Q: What does r2SCAN+rVV10 give for a 4-atom In cluster on Si(111), with one H on each top Si atom (lowest form found, unreacted with the surface) (remark: this method missed its lab check; a larger cell may hold a lower, longer shape; rests on an intact structure that is metastable against reacting with the surface)?
A: The energy gain per atom on clustering of isolated adatoms (positive if clustering is favorable) is 0.74 eV, the dissociation energy for loss of one atom as an isolated adatom is 1.51 eV, the average binding energy per atom of the supported cluster, free-atom reference (positive = bound) is 1.50 eV and the binding energy relative to separate adsorbed clusters of 2 and 2 atoms (positive if bound) is 1.85 eV.

Q: What does DFT-PBEsol give for a 6-atom Mo cluster on TiN(111), with a full layer of O in the places of the next N, and H on one O in three (lowest total energy among the structures sampled, no cluster-surface reaction) (remark: the same calculation in r2SCAN+rVV10 missed its lab check; rests on an intact structure that is metastable against reacting with the surface; an idealized termination)?
A: The energy gain per atom on clustering of isolated adatoms (positive if clustering is favorable) is 1.97 eV, the dissociation energy for loss of one atom as an isolated adatom is 3.33 eV, the energy per atom above the bulk-metal reference is 2.59 eV, the average binding energy per atom of the supported cluster, free-atom reference (positive = bound) is 4.53 eV, the binding energy relative to separate adsorbed clusters of 4 and 2 atoms (positive if bound) is 5.12 eV and the binding energy relative to separate adsorbed clusters of 3 and 3 atoms (positive if bound) is 5.71 eV.